First-principles data

formula, symmetry, case, method, result
LaPt2AlSi, I4mm, -, PBE, magnetization M 0.00 μB/atom
YbMgSn, P63mc, -, r2SCAN, cell volume per atom 25.4 Å3/atom
MoRuB, P-62m, -, r2SCAN, shear modulus of elasticity 124 GPa; elastic modulus (E) 330 GPa
MoNiSi, Imma, -, r2SCAN, mass per unit volume 8.32 g/cm^3; E_compound − E_competing phases 23 meV/atom; cohesive energy of the solid 5.47 eV/atom; DOS(E_F) 0.61 per eV per atom
LiBePS4, I-4, -, PBE, mass per unit volume 2.13 g/cm^3; cohesive energy of the solid 3.73 eV/atom
Cs2CuFeCl6, I4/mmm, -, r2SCAN, formation energy from the elements -1.53 eV/atom
ScV6Ge4As2, P6/mmm, -, r2SCAN, mass per unit volume 6.77 g/cm^3; cohesive energy of the solid 4.65 eV/atom; DOS(E_F) 0.536 per eV per atom
Hf2W2SiH5, P4/nmm, compare: mixture, RPBE, volume V from the Hammer–Hansen–Nørskov functional (RPBE) 10.13 Å3/atom; RPBE enthalpy of formation ΔH_f at 0 K -0.211 eV/atom